Calculated properties

SnF4 in its bulk form in I4/mmm, etch reaction SnF4(s) + 2 Hhfac(g) → SnF2(hfac)2(g) + 2 HF(g)
functional: RPBE//r2SCAN+rVV10
remark: only r2SCAN+rVV10 has a lab check's verdict
net reaction energy per atom removed: 0.36 eV

a-SiO2 (4.1 OH/nm²), reaction [C2H3O2]* + MoF6 → F* + [C2H3O2]MoF5 at a full inhibitor layer of acetic acid (bound by AcOH + OH* → C2H3O2* + H2O; 3.4 per nm²), less one molecule per cell,, 1.45 nm² cell, gas at 10 Pa
functional: transition-state theory on optB88-vdW//r2SCAN+rVV10
remark: not checked against measurements; from a constrained structure, not a true saddle; one patch of a glass that a learned potential made; the slab has a lower form; with estimated vibrations
Arrhenius activation energy referenced to the adsorbed state at 400 °C: 0.83 eV
log10 k_fwd (k_fwd in s⁻¹, adsorbed reactant) at 400 °C: 7.0
log10 of the backward rate constant (s⁻¹) at 400 °C: 1.2
log10 of the reaction probability per impingement at T = 400 °C: -8.0

clean Ru(0001), reaction [C4H10O3P]H* + HfI4 → [C4H10O3P]HfI3* + HI at a full inhibitor layer of butylphosphonic acid (bound by BuPO3H2 → PC4H10O3* + ½ H2; 5.7 per nm²), 1.57 nm² cell
functional: r2SCAN+rVV10
remark: not checked against measurements; from a constrained structure, not a true saddle; the reference layer relaxed to a lower form
ΔE‡ relative to the separated reactants: 3.52 eV
surface reaction barrier starting from the adsorbed state: 4.05 eV

InGaZnO4 quenched into the amorphous state at 270 K ps⁻¹, O atom (of a hydroxyl; neighbours Zn at 1.96 Å (which has 4 O), Zn at 1.99 Å (4 O), Zn at 2.16 Å (5 O); H at 0.990 Å; 0.99 Å from the defect) at an O vacancy holding two H (charge +2; as one H on metal and a hydroxyl; the missing O was bonded to 2 Ga and 1 Zn; nearest metals Ga at 1.8 Å, Zn at 1.9 Å, Ga at 2.4 Å, In at 2.8 Å and Zn at 3.6 Å)
functional: LAK ΔSCF on r2SCAN geometries
remark: a learned potential made the glass; includes a lasting rearrangement of the glass; without the cell's charged background, about 0.2 eV higher per unit of positive charge
core-electron binding energy shift ΔCEBE of O 1s from the O mean in the defect-free film: 2.14 eV